formula  space group  case  theory  remark  result  measured
CdZn5Se5Te  Cm  neutral Te-on-Zn antisite (site 2 of 5), 36-atom cell  HSE06  -  calculated widest band gap in the vicinity of the Fermi level 1.210 eV; calculated HOMO-LUMO energy gap ΔEHL 1.210 eV  -
zinc-blende InSb  F-43m  Ge substituting for Sb, 1 in 16  PBEsol+D3(BJ)  doubtful  net spin magnetisation per cell 0.005 μB; highest spin moment of any atom 0.001 μB  -
CoPtGeSi  P21  (100) facet, 8.9 Å film  LDA  -  DOS near EF (about ±0.2 eV) 0.301 states/eV per atom  -
γ-TaNO  -  (100) facet, 12.4 Å film  PBE  -  ionisation energy 6.86 eV  -
ordered Hf0.5Zr0.5O2  Pc  (010) facet, 5.0 Å film  SevenNet-l3i5 (machine-learned potential)  -  surface energy 1.44 J m-2  -
WMo2C3  P-6m2  neutral tungsten vacancy, 24-atom cell  optB88-vdW  -  DOS near EF (about ±0.4 eV) 0.310 states/eV per atom  -
Y3Lu2AlO9  P31m  -  SCAN  doubtful: it includes the strain energy of another functional's geometry  energy relative to the composition-weighted average of YLuO3 and YAlO3 in their P3m1 forms -67.60 meV per atom  -
GaP  -  (11-20) film, about 8 Å thick, with N for the outermost P  HSE06@PBE  -  calculated band gap 1.81 eV  -
CoAl2  P-3m1  (11-20) facet, 6.9 Å film  PBEsol  -  surface energy 1.77 J m-2  -
CuAl2-type Ta2Ni  -  -  r2SCAN  -  DOS near EF (about ±0.4 eV) 0.836 states/eV per atom  -
TiO2(B)  C2/m  (001) surface, 12.5 Å film  LDA  -  calculated band gap 2.53 eV  TiO2 (TiO2 (B), C2/m): band gap 3.0 eV (n-type)
NiFe  Pmma  (001) facet, 12.9 Å film  PBEsol  -  vacuum work function 4.62 eV  -
ordered HgSe0.2Te0.8  Cm  -  MACE-MPA-0 (machine-learned potential)  without LO-TO splitting  maximum zone-center phonon frequency (no LO-TO splitting) 140 cm-1  -
NbAs  I41md  (110) surface, 3.6 Å film  PET-OMat-S (machine-learned potential)  -  surface energy 1.64 J m-2  -
LaRu2P2  I4/mmm  Ag substituting for Ru, 25% Ag  r2SCAN  -  DOS near EF (about ±0.4 eV) 0.631 states/eV per atom  -
LiPt3CdZn3  P-4m2  sodium incorporated on the lithium sublattice, 1 in 4  PBEsol  -  substitutional energy 1.38 eV  -